Formula; Method; Average linear coefficient of thermal expansion (CTE) at 1000 K [ppm/K]; Average linear coefficient of thermal expansion (CTE) at 1300 K [ppm/K]
A15 Ta₃Sn; r2SCAN; 7.3; 7.3